Simulation summary

Calculations on a neutral zinc-on-zirconium antisite (8-fold site) in Zr₅ZnSb₃ in P6₃/mcm, no. 193 (36-atom cell, from the pure elements) with DFT (PBEsol) yield a formation energy of 1.92 eV. Calculations on the (11-20) face of CdBiSb in P3m1, no. 156 (12.8 Å film) with hybrid DFT (HSE06) yield a theoretical band gap of 0.00 eV. Calculations on a neutral yttrium monovacancy in Y₂Sc₄InN₇ in R-3m, no. 166 (42-atom cell) with DFT (r2SCAN) yield a mean outward shift of the defect site's first shell of neighbours of 0.165 Å and a largest shift of a host atom of 0.189 Å. With SOGGA11, we obtain for antimony substituting for selenium (site 3 of 3) in ordered SiS₀.₅Se₁.₅ in Cm, no. 8 (1 in 18) a net spin moment of the cell of 1 μB and a largest spin moment on one atom of 0.253 μB. Calculations on In₄HfSn₂O₁₂ in P1, no. 1 with r2SCAN+rVV10 yield an onset of strong absorption (10 per μm) of 3.953 eV, a reflectance at 589 nm of 13.03 %, a refractive index at 589 nm of 2.130, an extinction coefficient at 589 nm of 0.000, a refractive index at 193 nm of 2.228 and an extinction coefficient at 193 nm of 0.682. Calculations on Zr substituting for Ta in A15 Ta3Au in Pm-3n (1 in 24) with hybrid DFT (HSE06) (remark: doubtful: it includes the strain energy of another functional's geometry) yield a substitution energy of -0.30 eV. Calculations on the (110) face of MgTiCuIn in P4mm, no. 99 (8.5 Å film) with hybrid DFT (HSE06) yield a work function of 4.01 eV. With GAM, we obtain for the (110) face of Y₃RhNi in P2₁/m, no. 11 (13.7 Å film) a work function of 2.83 eV. Calculations on the (010) surface of KNO2 in P21/c (9.5 Å film) with DFT (r2SCAN) yield an ionization energy of 5.32 eV. With PBEsol+DMFT, we obtain for a slab cut parallel to the (001) plane of VSiO₃ (about 10 Å thick (on the ordered crystal's own axes)) (remark: not the ground state) a largest lasting moment of a d shell in the paramagnet of 2.926 μB and a largest instantaneous moment of a d shell of 3.006 μB. With BLYP, we obtain for the (11-20) face of HfZr₂ in P6/mmm, no. 191 (9.9 Å film) (remark: doubtful: it includes the strain energy of another functional's geometry) a surface energy of 1.32 J/m2. Calculations on ordered Mg₀.₂Cd₀.₈Se₀.₄Te₀.₆ in R3m, no. 160 with hybrid DFT (HSE06) yield a volume of 32.4 Å³/atom.